Computed values

We ran r2SCAN ΔSCF on r2SCAN+rVV10 geometries on an O atom (bonded to O, and to Co of the surface; one of 2 alike) of intact adsorbed O3 on adsorbate-free Co(0001) (surface coverage 1.19 nm⁻²) (remark: not checked against measurements; at best metastable, as a reacted form is lower) and found that its O 1s XPS BE shift (ref. O bonded to O in O3 gas, adsorbate-free surface WF added) is -6.13 eV, its initial-state part of the O 1s XPS chemical shift relative to oxygen bonded to one neighboring oxygen in O3 vapor (work function of the surface before adsorption added) is -1.28 eV and its screening contribution to the O 1s binding energy shift vs. O bonded to O in gaseous O3 (adsorbate-free surface work function added) is -4.85 eV.
When an O atom (neighbours Ga at 1.88 Å (which has 4 O), Ga at 1.88 Å (4 O), Ga at 1.94 Å (4 O)) in amorphous oxide of In and Ga in the atomic ratio 1:5 (melt-quench model no. 5, without defects) is calculated with HSE06 ΔSCF on r2SCAN geometries (remark: not checked against measurements; a learned potential made the glass), the XPS chemical shift ΔE_b of the O 1s level relative to its mean in the defect-free film is 0.53 eV.
We ran r2SCAN ΔSCF on an Al(Zr)-Y(Zr) pair in monoclinic zirconium oxide (P21/c) (charge -2, atom: O with 1 Al at 1.87 Å, 1 Zr at 2.08 Å and 1 Y at 2.25 Å, 1.9 Å from the defect) (remark: such values missed their lab check) and found that its O 1s binding energy shift with respect to the corresponding site in the pristine bulk is -0.82 eV, its O 1s core-level shift with respect to the site-averaged pristine bulk value is -1.05 eV, its initial-state O 1s binding-energy shift with respect to the corresponding site in the pristine crystal is -1.04 eV and its final-state relaxation contribution to the O 1s BE shift from the perfect-lattice value at the same site is 0.22 eV.
We ran HSE06 ΔSCF on r2SCAN geometries on an O atom (neighbours Ga at 1.88 Å (which has 4 O), Ga at 1.93 Å (4 O), In at 2.31 Å (6 O); 2.22 Å from the defect) at an O vacancy (charge +2; the missing O was bonded to 1 Ga and 2 Zn; nearest metals Ga at 2.2 Å, Zn at 2.4 Å, Zn at 2.6 Å, Ga at 3.2 Å and Ga at 3.5 Å) in amorphous InGaZnO_x (In/Ga/Zn molar ratio 1/4/1) (remark: not checked against measurements; a learned potential made the glass; includes a lasting rearrangement of the glass; without the cell's charged background, about 0.2 eV higher per unit of positive charge) and found that its XPS chemical shift ΔE_b of the O 1s level relative to its mean in the defect-free film is 0.04 eV.